Calculated properties

harmonic transition-state theory on RPBE//rev-vdW-DF2 predicts that CH3OH* + Cl* → CH3O* + HCl* on Mo(110) (8.9 Cl/nm² precoverage) (A = 1.12 nm²) (remark: the saddle has no imaginary mode on a rigid slab) has a log10(k_f/s⁻¹) at 200 °C, per site at unit coverages of -2.6, a log10(k_f/s⁻¹) at 300 °C, per site at unit coverages of -0.5 and a log10(k_f/s⁻¹) at 400 °C, per site at unit coverages of 1.0.